[DFT-PBEsol] LiRhNiIn (F4̄3m, #216): elastic constant C44 = 69.16 GPa, Poisson's ratio (Hill average) = 0.348, longitudinal speed of sound in a polycrystal = 4.727 km/s, transverse speed of sound in a polycrystal = 2.281 km/s, elastic Debye temperature = 318.2 K
[GFN1-xTB (tight binding)] Ti₃N (R3̄c, #167): elastic constant C44 = 68.74 GPa, Poisson's ratio (Hill average) = 0.339, longitudinal speed of sound in a polycrystal = 7.565 km/s, transverse speed of sound in a polycrystal = 3.737 km/s, elastic Debye temperature = 522.1 K
[PET-OMAD-S (machine-learned potential)] AgBaAs (P-6m2): elastic constant C44 = 20.07 GPa, Poisson's ratio (Hill average) = 0.270, longitudinal speed of sound in a polycrystal = 3.592 km/s, transverse speed of sound in a polycrystal = 2.018 km/s, elastic Debye temperature = 222.6 K
[DFT-PBEsol] InAl3Sb2As2 (P3m1): elastic constant C44 = 22.59 GPa, Poisson's ratio (Hill average) = 0.295, Vickers hardness (empirical estimate) = 4.035 GPa, longitudinal speed of sound in a polycrystal = 4.514 km/s, transverse speed of sound in a polycrystal = 2.436 km/s, elastic Debye temperature = 269.3 K
[DFT-PBEsol] Ta₂NbV₃C₃ (P3m1, #156): elastic constant C44 = 69.19 GPa, Poisson's ratio (Hill average) = 0.314, longitudinal speed of sound in a polycrystal = 6.252 km/s, transverse speed of sound in a polycrystal = 3.256 km/s, elastic Debye temperature = 471.3 K
[PET-OMat-S (machine-learned potential)] Co₂VSi₂ (I4/mmm, #139): elastic constant C44 = 47.64 GPa, Poisson's ratio (Hill average) = 0.353, longitudinal speed of sound in a polycrystal = 6.713 km/s, transverse speed of sound in a polycrystal = 3.200 km/s, elastic Debye temperature = 461.7 K
[PET-OMAD-S (machine-learned potential)] CaAuP (P63/mmc): elastic constant C44 = 31.98 GPa, Poisson's ratio (Hill average) = 0.271, longitudinal speed of sound in a polycrystal = 4.143 km/s, transverse speed of sound in a polycrystal = 2.320 km/s, elastic Debye temperature = 282.2 K
[MACE-MPA-0 (machine-learned potential)] Ti₂TaNbN₄ (I4/mmm, #139): elastic constant C44 = 58.14 GPa, Poisson's ratio (Hill average) = 0.331, longitudinal speed of sound in a polycrystal = 6.916 km/s, transverse speed of sound in a polycrystal = 3.474 km/s, elastic Debye temperature = 534.3 K
[DFT-HSE06] SrCdSi (P63/mmc): elastic constant C44 = 32.29 GPa, Poisson's ratio (Hill average) = 0.189, longitudinal speed of sound in a polycrystal = 4.440 km/s, transverse speed of sound in a polycrystal = 2.748 km/s, elastic Debye temperature = 302.0 K
[MACE-MPA-0 (machine-learned potential)] SrCdSbH (P3m1): elastic constant C44 = 29.19 GPa, Poisson's ratio (Hill average) = 0.251, longitudinal speed of sound in a polycrystal = 3.523 km/s, transverse speed of sound in a polycrystal = 2.032 km/s, elastic Debye temperature = 232.5 K
[MACE-MPA-0 (machine-learned potential)] Sc2NiGa (P4/mmm): elastic constant C44 = 50.52 GPa, Poisson's ratio (Hill average) = 0.286, longitudinal speed of sound in a polycrystal = 5.186 km/s, transverse speed of sound in a polycrystal = 2.838 km/s, elastic Debye temperature = 363.6 K
[PET-OMAD-S (machine-learned potential)] ZrMgSi (P-6m2) (remark: doubtful: it relaxed to a cell whose proportions differ from the given one's by over 8%): elastic constant C44 = 70.78 GPa, Poisson's ratio (Hill average) = 0.262, longitudinal speed of sound in a polycrystal = 6.228 km/s, transverse speed of sound in a polycrystal = 3.539 km/s, elastic Debye temperature = 448.1 K
[AM05] Ca₂BiIO₆ (R3, #146) (remark: doubtful: it relaxed to a cell whose proportions differ from the given one's by over 8%): elastic constant C44 = 7.13 GPa
[PET-OMat-S (machine-learned potential)] ordered In₀.₇₅Ga₀.₂₅Sb (I4̄2m, #121): elastic constant C44 = 26.00 GPa, Poisson's ratio (Hill average) = 0.281, Vickers hardness (empirical estimate) = 2.854 GPa, longitudinal speed of sound in a polycrystal = 3.400 km/s, transverse speed of sound in a polycrystal = 1.876 km/s, elastic Debye temperature = 190.6 K
[GFN1-xTB (tight binding)] TlGa₃Al₂As₆ (P3m1, #156): elastic constant C44 = 15.76 GPa, Poisson's ratio (Hill average) = 0.315, longitudinal speed of sound in a polycrystal = 3.991 km/s, transverse speed of sound in a polycrystal = 2.074 km/s, elastic Debye temperature = 237.0 K
[DFT-PBEsol] Ga₂SnTe (I4̄2d, #122): elastic constant C44 = 29.77 GPa, Poisson's ratio (Hill average) = 0.269, longitudinal speed of sound in a polycrystal = 3.702 km/s, transverse speed of sound in a polycrystal = 2.082 km/s, elastic Debye temperature = 223.0 K
[PET-OMat-S (machine-learned potential)] Au₄Ge₄BiSb₃ (P3m1, #156) (remark: doubtful: it relaxed to a cell whose proportions differ from the given one's by over 8%): elastic constant C44 = 15.48 GPa, highest zone-centre vibration of the computed cell = 149.1 cm⁻¹, Poisson's ratio (Hill average) = 0.402, longitudinal speed of sound in a polycrystal = 2.325 km/s, transverse speed of sound in a polycrystal = 0.941 km/s, elastic Debye temperature = 111.1 K
[rVV10] SnGeSb₂Se₅ (R3m, #160): elastic constant C44 = 8.82 GPa, Poisson's ratio (Hill average) = 0.336
[SG4] MgPdCuGa (F4̄3m, #216): elastic constant C44 = 70.95 GPa, Poisson's ratio (Hill average) = 0.364
[PET-MAD-S 1.6 (machine-learned potential)] CaMgGe (P4/nmm): elastic constant C44 = 37.76 GPa, Poisson's ratio (Hill average) = 0.191, longitudinal speed of sound in a polycrystal = 5.506 km/s, transverse speed of sound in a polycrystal = 3.404 km/s, elastic Debye temperature = 390.1 K
[PET-OMat-S (machine-learned potential)] Y₂SnC (R3̄m, #166): elastic constant C44 = 38.08 GPa, Poisson's ratio (Hill average) = 0.244, longitudinal speed of sound in a polycrystal = 4.846 km/s, transverse speed of sound in a polycrystal = 2.819 km/s, elastic Debye temperature = 329.4 K
[DFT-PBEsol] Cs₃OI (Pm3̄m, #221): elastic constant C44 = 7.67 GPa, Poisson's ratio (Hill average) = 0.263, longitudinal speed of sound in a polycrystal = 2.532 km/s, transverse speed of sound in a polycrystal = 1.435 km/s, elastic Debye temperature = 139.8 K
[HISS] CaAl₂La (Fm3̄m, #225): elastic constant C44 = 57.47 GPa, Poisson's ratio (Hill average) = 0.208, longitudinal speed of sound in a polycrystal = 5.022 km/s, transverse speed of sound in a polycrystal = 3.048 km/s, elastic Debye temperature = 336.2 K
[DFT-PBEsol] CuTl₃P₂Te₂ (P4̄m2, #115): elastic constant C44 = 27.64 GPa, Poisson's ratio (Hill average) = 0.326, longitudinal speed of sound in a polycrystal = 3.257 km/s, transverse speed of sound in a polycrystal = 1.657 km/s, elastic Debye temperature = 180.1 K
[DFT-PBEsol] K₂HgTe (Fm3̄m, #225): elastic constant C44 = 13.77 GPa, Poisson's ratio (Hill average) = 0.236, longitudinal speed of sound in a polycrystal = 2.544 km/s, transverse speed of sound in a polycrystal = 1.495 km/s, elastic Debye temperature = 152.4 K
[PET-OMAD-S (machine-learned potential)] BaCaAlAu₂ (I4̄m2, #119): elastic constant C44 = 13.93 GPa, Poisson's ratio (Hill average) = 0.434
[PET-MAD-S 1.6 (machine-learned potential)] LaScCuSi₂ (I4̄m2, #119): elastic constant C44 = 41.30 GPa, Poisson's ratio (Hill average) = 0.264, longitudinal speed of sound in a polycrystal = 5.207 km/s, transverse speed of sound in a polycrystal = 2.950 km/s, elastic Debye temperature = 360.3 K
[DFT-PBEsol] CuGa₃As₂Se₂ (P4̄m2, #115): elastic constant C44 = 45.26 GPa, Poisson's ratio (Hill average) = 0.284, longitudinal speed of sound in a polycrystal = 4.597 km/s, transverse speed of sound in a polycrystal = 2.525 km/s, elastic Debye temperature = 298.6 K
[PET-OMAD-S (machine-learned potential)] TaHfMoP₃ (R3, #146): elastic constant C44 = 179.3 GPa, Poisson's ratio (Hill average) = 0.247, longitudinal speed of sound in a polycrystal = 5.876 km/s, transverse speed of sound in a polycrystal = 3.407 km/s, elastic Debye temperature = 450.0 K
[PET-MAD-S 1.6 (machine-learned potential)] AgCu₂SbTe₄ (I4̄2m, #121): elastic constant C44 = 10.14 GPa, Poisson's ratio (Hill average) = 0.403, longitudinal speed of sound in a polycrystal = 3.103 km/s, transverse speed of sound in a polycrystal = 1.251 km/s, elastic Debye temperature = 136.1 K
[DFT (LDA)] InAl₄N₂P₃ (R3m, #160): elastic constant C44 = 43.09 GPa, Poisson's ratio (Hill average) = 0.300, Vickers hardness (empirical estimate) = 7.372 GPa, longitudinal speed of sound in a polycrystal = 7.095 km/s, transverse speed of sound in a polycrystal = 3.789 km/s, elastic Debye temperature = 492.2 K
[PET-OMat-S (machine-learned potential)] Pd₂AgSn₂ (P3̄m1, #164): elastic constant C44 = 27.34 GPa, Poisson's ratio (Hill average) = 0.381, longitudinal speed of sound in a polycrystal = 3.691 km/s, transverse speed of sound in a polycrystal = 1.620 km/s, elastic Debye temperature = 199.4 K